Simulation summary

formula & case & method & remark & C_Q (e²qQ/h) of ⁶⁷Zn [MHz] \\
\hline
amorphous form of InGaZnO$_4$ & Zn atom (bonded to 4 O; 3.50 Å from the defect) at interstitial H (charge -1; as H on metal; nearest metals Zn at 1.7 Å, Zn at 1.7 Å, Ga at 2.2 Å, In at 2.8 Å and In at 3.0 Å) & HSE06 on r2SCAN geometries & such values missed their lab check; a learned potential made the glass; usually not the lowest form at this charge & 22.9 \\